Y3AgAl3Sn2 (P-62m, #189) by DFT-r2SCAN (remark: metallic, and in good metals electrons carry most of the heat) => bulk over shear modulus 1.88, longitudinal sound speed 4.82 km/s, transverse sound speed 2.69 km/s, mean sound speed 3.00 km/s, Debye temperature 316 K, minimum lattice thermal conductivity 0.71 W/(m K)
Ce3Au3Sb4 (I-43d, #220) by r²SCAN+rVV10 => formation energy -0.98 eV/atom